DFT results

inward diffusion of N at the Si/Ti-terminated C54-TiSi2(131) surface, axes a < b < c, 1.4 N atoms/nm², from its most stable site on the surface to that up to 2.15 Å deep; rev-vdW-DF2 + harmonic transition-state theory (remark: not checked against measurements); base-10 logarithm of the rate constant in s⁻¹ at 200 °C: -1.1; base-10 logarithm of the rate constant in s⁻¹ at 300 °C: 1.4; base-10 logarithm of the rate constant in s⁻¹ at 400 °C: 3.1
(110) surface of molybdenum, initially bare, with 3.6 chlorine atoms added per square nanometer, recoil ejection of MoCl from the surface, kick along the outward normal to the group MoCl as a whole with ligands that it shared with its neighbours, which has 10 Mo-Mo and 2 Cl-Mo bonds to the surface and whose Mo lies 1.92 Å below the highest atom, 0.84 nm² cell at 0 K, one trajectory after a recoil of 9.604 eV; r²SCAN molecular dynamics; Δz of MoCl at 146.63 fs: 3.54 Å; Δz of MoCl at 186.82 fs: 4.03 Å; Δz of MoCl at 235.14 fs: 4.52 Å
reaction RhCp(CO)2* + O* → Rh(CO)2* + cyclo[CH(O)CHCHCHCH]* on Rh(211) precovered with 7.9 O per nm², 1.78 nm² cell; harmonic transition-state theory on rev-vdW-DF2 (remark: this method missed its lab check on clean surfaces' barriers; the layer rearranges into a higher form than its reference, and a lower one may exist; an adsorbate's ring lies on the surface, and has nearly left its metal; may be too fast, as any rise to the separated fragments isn't counted); 200 °C forward rate constant per site at unit coverages, log10(k/s⁻¹): -2.2; 300 °C forward rate constant per site at unit coverages, log10(k/s⁻¹): 0.5; 400 °C forward rate constant per site at unit coverages, log10(k/s⁻¹): 2.4
clean Al(111) surface, band of the rock of CH3 bonded to N (mixed with the antisymmetric N-C stretch of CH3 bonded to N; the 3rd highest in wavenumber of 3 such; 7 modes per cell) at the reacting site after the step Hf(NMe2)4 → Hf(NMe2)3* + NMe2*, 1.1 nm² cell; rev-vdW-DF2 (remark: not checked against measurements; the product may have lower forms); infrared band strength per cell for out-of-plane polarisation: 1.0 km/mol
amorphous In-Ga-Zn oxide (In:Ga:Zn = 1:3:6), Zn atom (bonded to 4 O; 2.83 Å from the defect) at interstitial H (charge -1; as a hydroxyl; nearest metals Zn at 2.2 Å, Zn at 2.4 Å, Ga at 2.4 Å, Zn at 2.7 Å and Zn at 2.8 Å); r²SCAN (remark: such values missed their lab check; a learned potential made the glass; metals trap two of the electrons, and in HSE06 such forms are almost never as stable as charge +1; includes a lasting rearrangement of the glass); C_Q(⁶⁷Zn): 33.9 MHz; electric field gradient asymmetry parameter: 0.45
clean Ru(0001) surface, C atom (bonded to H and 2 C, and to Ru of the surface; C-C 1.44 Å, C-surface Ru 2.17 Å; one of 2 alike) of intact adsorbed PhSH, coverage 0.99 per nm²; PBEsol ΔSCF on r²SCAN+rVV10 geometries (remark: not checked against measurements; at best metastable, as a reacted form is lower); core-level C 1s binding-energy shift (relative to C bonded to H and 2 C in gaseous PhSH, C-C 1.39 Å, the higher in binding energy of 2 such, after adding the adsorbate-free surface's work function): -0.88 eV
ligand-anion loss from Pt(OH)(Me-amd) by dissociative electron attachment in the gas phase, forming Me-amd⁻ and neutral Pt(OH), Me-amd: N,N'-dimethylacetamidinato; ωB97M-V//ωB97X-D3(BJ) (remark: not checked against measurements); thermochemical threshold at 0 K: 2.10 eV
bare Ta(110) surface, ordered monolayer of the thiol C6HF5S (R-SH → RS* + ½ H2, R = pentafluorophenyl); rev-vdW-DF2 (remark: this kind of calculation missed its lab check; at one density or more, a packing with broken molecules is lower, so the layer may not last; at one density or more, a ring has leant over, and binds through its carbons); most stable coverage by energy per molecule (among 3.26, 3.72 and 4.35): 3.26 molecules/nm²
hydroxylated α-cristobalite SiO2(101) (single silanols, 4.9 OH/nm²), C atom (in C4H10InO3; bonded to 2 H, O and C) of the adsorbed product of the step O-InEt2* + O3 → O-InEt(OOOEt)* (earlier: InEt3 binds at O-H and loses Et as C2H6), coverage 0.61 per nm²; r²SCAN on r²SCAN+rVV10 geometries (remark: the product may have lower forms); ground-state partial charge on C from Bader analysis: 0.41 e; net Bader charge of the core-ionized carbon atom, core-hole charge included: -0.63 e; screening electrons gained by the adsorbate with the core hole (Bader count, which overstates charge transfer): 0.07
V_O+Cl near the SiO2/Si0.75Ge0.25(001) interface, with the Si0.75Ge0.25 strained to Si, 0.3 Å into the Si0.75Ge0.25 from interface 1; r²SCAN (remark: one site in one model; the same calculation in HSE06 missed its lab check); +1/-1 trap level above the Si0.75Ge0.25 valence band edge: 0.56 eV
amorphous Ru46W28N26 with one Ru atom replaced by Sb, mean over sites; RPBE on r²SCAN geometries (remark: not checked against measurements; a learned potential made the glass; only 1 site gave a value; sites were chosen for an easy hop of the host's atom); binding energy to a neighboring Ru vacancy (positive = attractive): 0.42 eV
one Cu atom filling a single Ti vacancy 5.1 Å beneath the Si/Ti-terminated (0001) facet of Ti5Si3; rev-vdW-DF2 (remark: this method missed its lab check on pure metals); substitution energy E_sub (Cu on the Ti site, elemental solid reference states): 1.89 eV